[r²SCAN] ScTi2N in Cmmm: ρ_calc = 4.25 g cm⁻³, E_compound − E_competing phases = 77 meV atom⁻¹, atomization energy per atom = 5.57 eV per atom, density of states at the Fermi energy = 0.88 per eV per atom
[HSE] S in P3121: calculated band gap = 3.02 eV [measured: S (native sulfur, Fddd): band gap = 2.6 eV (approximate)]
[r²SCAN] Li4Lu7HfTa4O23N in P1: G-modulus = 67 GPa, elastic modulus (E) = 174 GPa
[r²SCAN] NbWMn4 in P63mc, (10-10) surface plane: work function Φ = 4.06 eV
[r²SCAN] Zn2SiO4-III in Pnma: bulk modulus K = 87 GPa
[r²SCAN] chromium(II) telluride in P42/mmc, (103) surface plane: surface energy γ = 0.37 J/m2
[r2SCAN+U+rVV10] Cs2CuFeCl6 in I4/mmm: max. atomic moment = 3.51 μB, magnetisation μ_0M = 0.14 T, lowest energy among non-FM spin configurations, referenced to FM = 2 meV per magnetic atom
[r²SCAN] YMo4N5 in P4/mmm: ρ_calc = 7.60 g cm⁻³, E_compound − E_competing phases = 50 meV atom⁻¹, atomization energy per atom = 5.86 eV per atom, density of states at the Fermi energy = 0.28 per eV per atom
[r²SCAN] Zn3Hf4N4 in P3m1, spin polarisation off: ρ_calc = 10.78 g cm⁻³, atomization energy per atom = 5.58 eV per atom, density of states at the Fermi energy = 0.21 per eV per atom
[r²SCAN] CaMnBeP2 in P4/nmm, (001) surface plane: surface energy γ = 0.59 J/m2
[r2SCAN+U] LiYVO4 in Pnma: ρ_calc = 3.91 g cm⁻³, E_compound − E_competing phases = 91 meV atom⁻¹
[r2SCAN+U] MnSiO3 in R-3: ρ_calc = 4.57 g cm⁻³, E_compound − E_competing phases = 113 meV atom⁻¹ [measured: MnSiO3 (rhodonite, P-1): density = 3.67 g/cm³ (single crystal, natural mineral, may contain Ca)]
[r2SCAN+rVV10] La3MoAs5 in P63/m (remark: the magnetic order is undecided): max. atomic moment = 1.17 μB, magnetisation μ_0M = 0.09 T, magnitude of the spin polarisation P at the Fermi energy = 31 %, lowest energy among non-FM spin configurations, referenced to FM = 1 meV per magnetic atom
[PBEsol+DMFT at 600 K with a fixed double counting] HfTiMn3Al in R3m, double counting: fixed, bands: pbesol, kelvin: 600: magnetic-ion character at the poorer band edge in DMFT, set to 0 if gapless or if a wide band determines the gap = 0.00 %
[r2SCAN+rVV10] Zn4As2Se in P-4m2: calculated band gap = 0.62 eV
[r2SCAN+rVV10] γ-selenium(IV) oxide: ρ_calc = 4.42 g cm⁻³, E_compound − E_competing phases = -193 meV atom⁻¹, atomization energy per atom = 3.55 eV per atom [measured: SeO2 (downeyite, P42/mbc): density = 4.161 g/cm³ (X-ray)]